Calculated properties

[r2SCAN] TiV3 (No. 65): area-weighted mean surface energy from the Wulff construction = 2.161 J m⁻², flatness of the Wulff construction = 1.05, degree of elongation of the equilibrium particle shape = 1.05, formation energy at a particle size of 5 nm = 0.311 eV atom⁻¹
[HSE06] Zn3Al2SeS5 (No. 146): calculated minimum direct band gap = 3.48 eV
[r2SCAN+rVV10] rocksalt CdTe: volumetric mass density = 7.20 g/cm3, energy above the lowest-energy combination of other phases = 125 meV per atom, cohesive energy = 2.29 eV atom⁻¹, density of states at the Fermi level = 0.43 per eV per atom; vs experiment: CdTe (F-43m): density = 5.86 g/cm³ (300 K), cohesive energy = 94.6 kcal/mol (atomization energy per formula unit)
[r2SCAN+rVV10] Ag3BiSe4 (No. 12): enthalpy of formation = -0.19 eV atom⁻¹
[r2SCAN+rVV10] AlHf4N3 (No. 194), (10-13) slab: surface energy σ = 2.46 J m⁻²
[r2SCAN] LaN2 (C2/c): bulk modulus = 108 GPa
[r2SCAN] Co3S4 (Fd-3m), interstitial Sb (remark: with one Co atom pushed out of its site, may include the filling of a band, with the framework broken): binding energy of a single interstitial Sb atom = -2.86 eV
[r2SCAN] NaInSb (No. 12): enthalpy of formation = -0.41 eV atom⁻¹